Computed values

OH-covered amorphous HfO2 (6.7 nm⁻²) at a HF coverage of 1.7 nm⁻², 1.20 nm² cell
functional: r2SCAN+rVV10
remark: a rebuilt layer, which a real surface needn't reach; one patch of a glass that a learned potential made
mean Bader charge of added H bonded to 1 O: 0.62 e
mean length of the H-O bonds formed by added H with O coordination number 1: 0.974 angstrom